Computed values

Calculations on a C atom (in C11H24HfN3; bonded to 3 H and N; one of 6 alike) of reacted HfCp(NMe2)3 (turned into C11H24HfN3 (with H from the slab, on O)) on amorphous SiO2 with 4.1 OH per nm² (coverage 0.69 per nm²) with r2SCAN on r2SCAN+rVV10 geometries (remark: one small patch, and a learned potential made the glass; the surface is metastable, as it has a lower form; other products may be lower) yield a net Bader charge of the carbon atom in the ground state of 0.39 e, an atoms-in-molecules (AIM) charge on C with the core vacancy present and its charge counted of -0.78 e, a Bader electrons gained by the adsorbate upon core-hole creation (overestimates the charge transfer) of 0.06 and a peak-to-peak variation of the initial-state carbon 1s shift among like atoms of 0.82 eV.